We ran DD-PBE0 on HSE06 geometries on a gallium–vacancy defect pair (GaIn–VIn) in c-indium sesquioxide (charge 0, spin 1/2, on the In site with 6 O at a mean 2.19 Å and the In site with 6 O at a mean 2.19 Å, about C1 symmetry, nucleus: In with 6 O at 2.13 to 2.45 Å, 2.45 Å from the atom with the most spin) and found that its quadrupole coupling eQVzz/h of ¹¹⁵In is 228 MHz and its net spin on the atom (in its Voronoi cell) is -0.001 electrons.